Within PBEsol, substitutional silicon on the arsenic site in orthorhombic As1 Sc1 Zr2 (Cmcm) (1 in 6) is found to have a mean density of states in a window of roughly ±0.4 eV centred on EF of 0.888 states/eV per atom.
Within vdW-DF-cx, a neutral vacant carbon site in monoclinic Ag1 C1 N1 O1 (P2_1/m) (32-atom cell) is found to have a net μ_spin per cell of 2 μ_B and a largest on-site spin moment of 0.781 μ_B.
Within OFR2, cubic Rh3 Ti5 (Im-3m) is found to have a mean density of states in a window of roughly ±0.4 eV centred on EF of 1.088 states/eV per atom.
tetragonal Fe2 Nb1 V1 (P4/mmm) was studied in PBEsol, where its volume per atom equals 12.5 Å^3/atom.
tetragonal Nb6 Ta1 (I4/mmm) was studied in PBEsol, where its bulk modulus B0 equals 186 GPa.
kaolinite H4Al2Si2O9 was studied in HSE06+D3, where its calculated electronic band gap equals 7.09 eV.
Within SevenNet-0 (machine-learned potential), a neutral antimony-on-phosphorus antisite in tetragonal Al5 P1 Sb4 (I-4) (40-atom cell, from the pure elements) is found to have an E_f of 0.74 eV.
The (010) surface of MgCdO2 (Pmmn) (9.0 Å film) was studied in HSEsol, where its IP equals 5.82 eV.